DFT results

3C-carborundum (space group F-43m, no. 216), sulfur-on-carbon substitution, defect charge +1, spin moment 1 μ<sub>B</sub>, phonon-electron scattering not included | HSE06 (partly with r2SCAN force constants) + T-matrix and Boltzmann transport (remark: the same calculation in r2SCAN missed its lab check on dopants that give free carriers; the defect's scattering is probably a little low; leaves out scattering by the defect's spin or reorientation; may not be converged in the phonon mesh) | threshold defect concentration (lowering the lattice thermal conductivity at 300 K by 10%): 7.6e+18 cm⁻³ | threshold defect concentration (lowering the lattice thermal conductivity at 300 K by 50%): 1.8e+20 cm⁻³